Calculated properties

[r2SCAN+U] Mg2Ni3O8 (C2/m): upper limit of the phonon spectrum = 741 cm-1, highest zone-center longitudinal optical phonon frequency = 726 cm-1, average phonon frequency = 443 cm-1, Debye temperature ΘD based on the mean phonon frequency ⟨ω⟩ = 849 K, max. phononic bandgap width = 0 cm-1, zero-point energy (ZPE) = 82.3 meV per atom
[r2SCAN] cubic silver metaantimonate (Fd-3m), 1s core orbital of oxygen, reference: IrO2, in space group 136: EB measured from E_VBM = 528.93 eV, core-level ΔEb = -1.07 eV, initial-state BE shift = -2.53 eV, final-state contribution to the core-level shift = 1.46 eV